Computed values

Calculations on tetragonal CuAlO2 (I-42d, tetragonal) (+1.6% biaxial strain parallel to (001)) with SevenNet-0 (machine-learned potential) yield an energy relative to the unstrained cell of 2.560 meV/atom and a mean in-plane stress, positive in tension of 2.222 GPa.
With DFT-LDA, we obtain for trigonal WReS3Te (P3m1, trigonal) a density of states within about 0.2 eV of the Fermi level of 0.477 states/eV per atom and a largest spin moment on one atom of 0.000 μB.
Calculations on tetragonal MoFeB2 (I41md, tetragonal) with GGA-PBEsol yield a density of states within about 0.2 eV of the Fermi level of 0.450 states/eV per atom, a spin polarisation near the Fermi level of -30.04 % and a largest spin moment on one atom of 1.751 μB.
Calculations on In2CO (P4/mmm) (-2% biaxial strain in the (001) plane) with GGA-PBE yield a volume of 13.4 Å³ per atom.
Calculations on orthorhombic HfSi2O6 (C222, orthorhombic) (under an applied pressure of 3 GPa) with B3LYP yield a computed band gap of 6.97 eV.
Calculations on cubic YGa3 (Pm-3m, cubic) with GGA-PBEsol (remark: doubtful) yield a mean Fermi velocity of 7.625 10⁵ m/s.
With PET-OMat-S (machine-learned potential), we obtain for trigonal ordered In0.5Ga0.5As (P3m1, trigonal) (-1.5% biaxial strain parallel to (0001)) a lowest optical phonon at the zone centre (negative if imaginary) of 43.36 cm⁻¹.
Calculations on Sn2Ge3SSe4 (Cm) (+0.5% biaxial strain in the (001) plane) with PET-OMat-S (machine-learned potential) yield a volume of 25.4 Å³ per atom.
Calculations on orthorhombic ordered Hf0.5Ti0.5Ge (Pmma, orthorhombic) (under uniaxial strain of -2.4% in the [001] direction) with TPSS yield a density of states within about 0.2 eV of the Fermi level of 0.477 states/eV per atom.
Calculations on orthorhombic Ba3ZrTi2O9 (Amm2, orthorhombic) with GGA-PBE yield a mean electron effective mass of 0.84 electron masses.
With PBE+D3, we obtain for Cs2SnPbI6 (P4/m) a hole mass (harmonic mean over directions) of 0.153 m_e.
With GGA-PBEsol, we obtain for trigonal MgSnN2 (P3m1, trigonal) a shear modulus (Hill average) of 56.89 GPa, a Young's modulus (Hill average) of 147.8 GPa, an elastic constant C11 of 215.7 GPa, an elastic constant C12 of 95.43 GPa, an elastic constant C13 of 71.45 GPa and an elastic constant C33 of 200.5 GPa.
With GGA-PBE, we obtain for orthorhombic Sr2Zr2O3Se3 (Pmmm, orthorhombic) (remark: doubtful) a mean electron effective mass of 0.21 electron masses.
With LAK, we obtain for NbMo (Cmm2) (-1.5% biaxial strain in the (001) plane) a computed band gap of 0.00 eV.
Calculations on Ga5PAs4 (R3m) with r2SCAN meta-GGA yield a mean electron effective mass of 0.07 electron masses.
With GGA-PBEsol, we obtain for orthorhombic ScNiZn (Cmcm, orthorhombic) a lowest optical phonon at the zone centre (negative if imaginary) of 116.8 cm⁻¹.
Calculations on trigonal In7GaGeSe7 (P3m1, trigonal) with rev-vdW-DF2 yield a volume of 28.7 Å³ per atom.
With rev-vdW-DF2, we obtain for ScGe2SbTe5 (P3m1) (+2% biaxial strain in the (0001) plane) a volume of 29.8 Å³ per atom.
With PBE0@PBE, we obtain for monoclinic Sn2GeSiO8 (C2, monoclinic) (-1.5% biaxial strain parallel to (001)) a computed band gap of 5.15 eV.
Calculations on TiWAl2 (Cmmm) with MS2 yield a volume of 15.4 Å³ per atom.
With AM05, we obtain for rhombohedral PbZnS2 (R-3m, rhombohedral) (-4.5% biaxial strain parallel to (0001), zero out-of-plane strain) a mean electron effective mass of 0.16 electron masses.
Calculations on rhombohedral ZrGeO4 (R-3m, rhombohedral) (sheared by +1.2% between the [1-100] and [0001] axes) with GGA-PBEsol yield an energy relative to the unstrained cell of 0.162 meV/atom and a shear stress of 0.179 GPa.
Calculations on monoclinic HfZrTi2Se8 (Pm, monoclinic) with GGA-PBE (remark: doubtful: it includes the strain energy of another functional's geometry) yield a formation energy of -1.10 eV per atom.
With PET-MAD-S 1.6+D3(BJ) (machine-learned potential), we obtain for cubic SrS (Fm-3m, cubic) (at the lattice parameters of SrSe) a longitudinal speed of sound in a polycrystal of 4.778 km/s, a transverse speed of sound in a polycrystal of 2.985 km/s and an elastic Debye temperature of 314.2 K.